First-principles data

Q: What does rev-vdW-DF2 give for CH3CH2CH2/W(110)?
A: The shortest bond from adsorbate C to surface W is 2.26 Å, the shortest bond from adsorbate H to surface W is 2.02 Å, the longest C-H bond length within the adsorbate is 1.17 Å and the longest C-C bond length within the adsorbate is 1.53 Å.